r²SCAN gives the tetragonal β-bismuth trioxide(101) surface a specific surface energy of 0.4 J/m².

r²SCAN+D4 gives the trigonal GaBCH3F3(10-10) surface (space group No. 164) (remark: perhaps lowered by a distortion) a specific surface energy of 0.0 J/m².

r²SCAN predicts that the (001) surface of MoTeSe (space group Pbca) has a specific surface energy of 0.0 J/m².

r²SCAN+rVV10 predicts that the hexagonal InSnBi(0001) surface (space group No. 194) has a specific surface energy of 0.5 J/m².

r²SCAN gives the orthorhombic Pt5Si3(001) surface (space group No. 69) a specific surface energy of 0.9 J/m².

r²SCAN gives the (30-32) surface of DyPtIn (space group P-62m) a specific surface energy of 1.2 J/m².

r²SCAN predicts that the orthorhombic Be2AsN3(100) surface (space group No. 44) has a specific surface energy of 2.0 J/m².

r²SCAN gives the (20-21) surface of NaTiS2 (space group P63/mmc) a specific surface energy of 0.5 J/m².

r²SCAN+U gives the (010) surface of KVO3 (space group Pbcm) a specific surface energy of 0.3 J/m².

r²SCAN+U gives the cubic Y2Ni2O7(331) surface (space group No. 227) (spin polarization neglected) (remark: may be polar) a specific surface energy of 1.5 J/m².

r²SCAN gives the tetragonal In2AsSe(101) surface (space group No. 123) a specific surface energy of 0.4 J/m².

r²SCAN+rVV10 gives the cubic Cd3Si6As8(110) surface (space group No. 212) a specific surface energy of 0.8 J/m².

r²SCAN gives the trigonal Al4Si4C7(0001) surface (space group No. 164) a specific surface energy of 1.1 J/m².

r²SCAN gives the Suzuki-type Li6MgBr8(100) surface (space group No. 225) a specific surface energy of 0.2 J/m².

r²SCAN predicts that the monoclinic Ca6SiBi2(100) surface (space group No. 14) has a specific surface energy of 0.6 J/m².

r²SCAN gives the cubic HfPdGe(331) surface (space group No. 216) (remark: may be polar) a specific surface energy of 2.1 J/m².